Calculated properties

Au3Ag (space group Cmmm) by r²SCAN+SOC => density of states within about 0.4 eV of the Fermi level 0.291 states/eV per atom
Y6AlGaSe4 (space group C2/m), +0.5% biaxial strain in the (001) plane by PBEsol => density of states within about 0.4 eV of the Fermi level 0.281 states/eV per atom, energy relative to the unstrained cell 0.426 meV/atom, mean in-plane stress, positive in tension 0.524 GPa
Cr3PtN (space group Pm-3m, cubic) by revTPSS (remark: not the ground state; doubtful) => density of states within about 0.4 eV of the Fermi level 1.246 states/eV per atom
Pt5Si (space group P-1) by HSE06 => density of states within about 0.4 eV of the Fermi level 0.540 states/eV per atom
ScAgSn (space group Imm2, orthorhombic), on the lattice of ScAgGa by SOGGA => density of states within about 0.4 eV of the Fermi level 0.524 states/eV per atom
Pt2AgGa (space group Fmmm, orthorhombic) by r2SCAN => density of states within about 0.4 eV of the Fermi level 0.246 states/eV per atom, highest zone-centre vibration of the computed cell 206.7 cm⁻¹
Cr3MnSn2 (space group P4mm, tetragonal) by PBEsol => density of states within about 0.4 eV of the Fermi level 1.067 states/eV per atom
RuPdP (space group F-43m) by BEEF-vdW (remark: doubtful) => density of states within about 0.4 eV of the Fermi level 0.520 states/eV per atom
Mg3Pd6Ag2Au (space group C2/m, monoclinic), +1.6% biaxial strain in the (001) plane by r²SCAN+rVV10 => density of states within about 0.4 eV of the Fermi level 0.342 states/eV per atom
Y4Ag3AuTe2 (space group Imm2, orthorhombic) by HSE06 => density of states within about 0.4 eV of the Fermi level 0.701 states/eV per atom, energy of mixing from Y2Ag2Te and Y2Au2Te in the P-6m2 structure -3.111 meV/atom
LaRh2PtB (space group P4/mmm, tetragonal) by r²SCAN-L => density of states within about 0.4 eV of the Fermi level 0.242 states/eV per atom
Ir4Mg3In5 (space group P-43m, cubic) by LDA => density of states within about 0.4 eV of the Fermi level 0.389 states/eV per atom
MgInGa4Se8 (space group F-43m, cubic) by HSE06 => density of states within about 0.4 eV of the Fermi level 0.174 states/eV per atom, shear modulus (Hill average) 15.24 GPa, Young's modulus (Hill average) 42.24 GPa, elastic constant C11 67.44 GPa, elastic constant C12 58.84 GPa, elastic constant C44 32.95 GPa
Mg2CdSc6Zn3 (space group Cmmm, orthorhombic) by r²SCAN+SOC => density of states within about 0.4 eV of the Fermi level 0.805 states/eV per atom
ZrTi2N3 (space group P-6m2) by HSE06 => density of states within about 0.4 eV of the Fermi level 0.240 states/eV per atom
Ba2Te2Se3S (space group Fmm2, orthorhombic) by LDA => density of states within about 0.4 eV of the Fermi level 0.234 states/eV per atom